Formula	Space group	Case	Method	Remark	Result
Li2SOH2	Pm	-	AM05	doubtful: it includes the strain energy of another functional's geometry	total-energy difference E − E(ordered Pmn21) 24.30 meV atom⁻¹
WTi₃CN₂	Imm2	-	BEEF-vdW	-	density of states within about 0.2 eV of the Fermi energy 0.444 states/eV per atom
NiPdTi₂Si₄	Pm	-2.4% uniaxial strain along [010]	BEEF-vdW	-	volume 14.0 Å³/atom
GaMgSbS	R3m	-	PET-OMat-S (machine-learned potential)	-	volume 26.9 Å³/atom
ZnBa₃Se₄	R3̄c	+1.6% uniaxial strain along [0001], other dimensions held	HSE06	-	calculated direct gap Eg,dir 2.786 eV; median ħω of optical transitions 6.484 eV
Sn₂Cu₄Sr	I4/mcm	+2.4% biaxial strain in the (001) plane	r2SCAN	-	volume 19.2 Å³/atom
C₉H₆AuClN₃PS₃	P1̄	-	HISS	-	calculated VBM–CBM gap 4.56 eV
P₂O₂Se	I4/mmm	-	PBEsol	without LO-TO splitting	maximum zone-center phonon frequency (no LO-TO splitting) 482 cm⁻¹